Calculated properties

rMS-RPBEl run on GaAl5N4P2 [P3m1], at 3 GPa finished: mean atomic volume = 13.3 Å³ per atom
BEEF-vdW run on Zn₂RuY₃ [P4/mmm] finished: bulk modulus B = 72 GPa